First-principles data

Within r²SCAN, Sc<sub>3</sub>AsOS (P2<sub>1</sub>/m) is found to have a ⟨q<sub>Bader</sub>⟩(Sc) of 1.67 e, a ⟨q<sub>Bader</sub>⟩(As) of -2.03 e, a ⟨q<sub>Bader</sub>⟩(O) of -1.38 e and a ⟨q<sub>Bader</sub>⟩(S) of -1.59 e.
Ti<sub>3</sub>Ru<sub>2</sub>Au (P4/mmm) was studied in r²SCAN (remark: metallic, and in good metals electrons carry most of the heat), where its bulk modulus divided by modulus of rigidity equals 2.68, its P-wave velocity V<sub>P</sub> equals 5.46 km/s, its shear sound velocity equals 2.72 km/s, its mean sound speed equals 3.05 km/s, its T<sub>D</sub> equals 366 K and its minimal lattice thermal conductivity (k<sub>min</sub>) equals 0.98 W/m-K.
Within r²SCAN, LaFeGe3 (Cmmm) is found to have a plasma frequency of 2.19 eV, an RMS Fermi velocity of 3.21 ×10⁵ m/s, a ρλ of 36.6 ×10⁻¹⁶ Ω m², a minimum plasma frequency of 1.02 eV, a highest plasma frequency ω<sub>p</sub> in any direction of 2.87 eV and a resistivity × MFP along the best axis of 22.4 ×10⁻¹⁶ Ω m².
Within r²SCAN, Ni<sub>6</sub>RuGa (Fmmm) is found to have a mean atomic volume of 11.3 A^3/atom.
Within r²SCAN, Mg<sub>5</sub>AuIn (P4/mmm) is found to have an Au 5d orbital occupancy per atom of 9.8, a barycentre of the filled part of the Au 5d band referenced to the Fermi energy of -5.34 eV, an In 5s orbital occupancy per atom of 1.7, a barycentre of the filled part of the In 5s band referenced to the Fermi energy of -5.65 eV, an In 5p orbital occupancy per atom of 3.9 and a barycentre of the filled part of the In 5p band referenced to the Fermi energy of -2.24 eV.
Within r²SCAN, LaPtIn (Pnma) is found to have a reflectivity at 450 nm of 48 %, a reflectivity at 550 nm of 49 %, a reflectivity at 633 nm of 49 % and a reflectivity at 650 nm of 51 %.
Within r²SCAN, VMn<sub>5</sub>Ru<sub>6</sub> (Cmmm) is found to have a net magnetization of 1.40 μB per atom.
C14H11NO4S (P-1) was studied in r²SCAN+rVV10, where its N 2p orbital occupancy per atom equals 3.6, its mean energy of the filled nitrogen 2p states measured from the valence band edge equals -3.82 eV, its S 3p orbital occupancy per atom equals 1.6 and its mean energy of the filled sulfur 3p states measured from the valence band edge equals -7.75 eV.
Within r²SCAN, Ti<sub>2</sub>Co<sub>2</sub>Pt (P4/mbm) is found to have a net magnetization of 0.00 μB per atom.
Within r²SCAN+rVV10, Tl<sub>4</sub>Tb<sub>3</sub>ErS<sub>8</sub> (R-3m) is found to have an electron effective mass m<sub>n</sub>* (density of states) of 2.0 m0, an effective density of states in the conduction band at 300 K of 7.1e+19 per cm³, a CB1–CB2 separation of 0.00 eV, an effective mass of a hole (m*<sub>h</sub>) of 0.36 m0, a DOS effective mass m*<sub>DOS</sub> (holes) of 0.40 m0 and an effective density of states in the valence band at 300 K of 6.3e+18 per cm³.
Pb<sub>2</sub>P<sub>2</sub>Se<sub>6</sub> (P2<sub>1</sub>/c) was studied in r²SCAN+rVV10 shifted to the HSE06 gap, where its refractive index in the long-wavelength limit equals 3.03, its electronic part of the relative permittivity (ε<sub>el</sub>) equals 9.20, its n at 589 nm equals 3.43, its optical anisotropy Δn in the long-wavelength limit equals 0.069, its birefringence at 589 nm equals 0.095 and its direct absorption onset at α = 1 μm⁻¹ equals 2.57 eV.
C<sub>12</sub>H<sub>12</sub>Cl<sub>4</sub>CuN<sub>2</sub> (P-1) was studied in r²SCAN+rVV10, where its NN N–H separation equals 1.03 Å, its NN H–C separation equals 1.08 Å, its shortest C–C distance equals 1.35 Å and its NN Cu–Cl separation equals 2.27 Å.